{"formula": "AgGeSiP3", "sg": "Cm", "case": "(010) face, 7.5 Å thick film", "xc": "r²SCAN+SOC", "remark": "doubtful: it includes the strain energy of another functional's geometry", "surface energy γ [J/m²]": 0.69}
{"formula": "V2Ru2Ga", "sg": "Cmcm", "case": "(010) surface, 10.6 Å film", "xc": "MS-PBEl", "calculated E_gap [eV]": 0.00}
{"formula": "BaAuZnIn", "sg": "R3m", "case": "Cd_{In} center, 1 of 8 replaced", "xc": "DFT-PBEsol", "substitution energy E_sub [eV]": 0.16}
{"formula": "zircon (ZrSiO4)", "case": "C_{O} center, 1 of 24 replaced", "xc": "r²SCAN0", "calculated largest spacing between adjacent energy levels near the Fermi level [eV]": 4.072, "calculated HOMO-LUMO energy gap ΔEHL [eV]": 4.072, "cell spin magnetic moment [μB]": 2, "largest single-site spin moment (m_max) [μB]": 0.941, "measured": "undoped ZrSiO4 (body-centred tetragonal, I41/amd): band gap 6.5 eV (approximate experimental value)"}
{"formula": "Cu2TlAlSe4", "sg": "I-4", "case": "Zn_{Al} center, 1 of 4 replaced", "xc": "DFT-PBEsol", "substitution energy E_sub [eV]": 0.78}
{"formula": "Cs2CuAgCrTe4", "sg": "Cm", "xc": "DFT-HSE06", "magnetic moment per atom [μ_B/atom]": 0.30}
{"formula": "Hf2ZrS2Se4", "sg": "C2/m", "case": "2D form, 1-layer", "xc": "MACE-MPA-0+D3(BJ) (machine-learned potential)", "cleavage energy [J/m²]": 0.43}
{"formula": "SrRh2As2", "sg": "P21/c", "xc": "r²SCAN+D3(BJ)", "electronic density of states near the Fermi level (within about 0.4 eV) [states/eV per atom]": 0.391}
{"formula": "CrMoCN", "sg": "P3m1", "case": "(11-20) face, 4.2 Å thick film", "xc": "DFT-PBEsol", "work function [eV]": 4.38}
{"formula": "CoCu2Al4", "sg": "C2/m", "case": "Ni_{Cu} center, 1 of 10 replaced", "xc": "DFT-r2SCAN", "substitution energy E_sub [eV]": -0.75}
{"formula": "RuPt3Cu2Al2", "sg": "Fmmm", "xc": "DFT-r2SCAN", "electronic density of states near the Fermi level (within about 0.4 eV) [states/eV per atom]": 0.451}
{"formula": "Ir3Ni", "sg": "Pmmm", "case": "(110) face, 4.4 Å thick film", "xc": "DFT-PBEsol", "electronic density of states near the Fermi level (within about 0.2 eV) [states/eV per atom]": 1.526}
{"formula": "CaMnF6", "sg": "C2/m", "case": "(100) face, 11.7 Å thick film", "xc": "PBEsol+DMFT", "maximum long-time d-shell magnetic moment in the paramagnetic phase [μB]": 2.944, "largest instantaneous d-electron local moment [μB]": 3.095}
{"formula": "GaAl3As4", "sg": "R3m", "case": "Pb_{Al} center (site 4 of 6), 1 of 18 replaced", "xc": "BLYP", "remark": "doubtful: it includes the strain energy of another functional's geometry", "substitution energy E_sub [eV]": 2.29}
{"formula": "In8Te3Se2S3", "sg": "Cm", "case": "neutral In_{Te} center (site 1 of 3), cell size N_atoms = 48", "xc": "HSE12s", "electronic density of states near the Fermi level (within about 0.4 eV) [states/eV per atom]": 0.276}
{"formula": "Fe7Co2", "sg": "P-3m1", "xc": "MEAM (force field)", "G_VRH [GPa]": 81.24, "E_Hill [GPa]": 213.8, "C11 [GPa]": 341.0, "C12 [GPa]": 135.7, "C13 [GPa]": 102.8, "C33 [GPa]": 375.8}
{"formula": "Bi3SbS2Te4", "sg": "Pm", "case": "P substituting for Sb, 1 in 4", "xc": "SCAN+rVV10", "remark": "doubtful: it includes the strain energy of another functional's geometry", "substitution energy E_sub [eV]": 0.68}
{"formula": "Y2Pd9Te", "sg": "P4/mmm", "case": "Bi substituting for Y, 1 in 4", "xc": "DFT-PBEsol", "electronic density of states near the Fermi level (within about 0.4 eV) [states/eV per atom]": 0.503}
{"formula": "MnIn2S2Se2", "sg": "C2", "case": "neutral Va_{S} center, cell size N_atoms = 35", "xc": "DFT-r2SCAN", "cell spin magnetic moment [μB]": 25, "largest single-site spin moment (m_max) [μB]": 4.380}
{"formula": "NiAu2Zn3", "case": "film with its surfaces parallel to the (101) planes, thickness: approx. 9 Å, indexing: ordered cell, substitution: Pd for outermost Au", "xc": "DFT-r2SCAN", "remark": "doubtful", "electronic density of states near the Fermi level (within about 0.2 eV) [states/eV per atom]": 0.354}
{"formula": "A15 Nb3Te", "case": "Mn_{Nb} center, 1 of 24 replaced", "xc": "DFT-r2SCAN", "substitution energy E_sub [eV]": 1.03}
{"formula": "NiSnSb", "sg": "R-3m", "xc": "DFT-PBEsol", "heat of formation [eV/atom]": -0.16}
{"formula": "InBPSb", "sg": "P3m1", "xc": "DFT-r2SCAN", "calculated E_gap [eV]": 0.44}
{"formula": "CoAuAgSn2", "sg": "P3m1", "case": "(11-20) face, 8.7 Å thick film", "xc": "DFT-PBEsol", "magnetic moment per atom [μ_B/atom]": 0.01}